Sc<sub>6</sub>WO<sub>12</sub> (scandium tungsten oxide) (#148), point defect W<sub>Sc</sub> by r2SCAN with HSE06 band edges → spectral width of the emission at T = 300 K (h⁺ capture, initial q = +2) 0.66 eV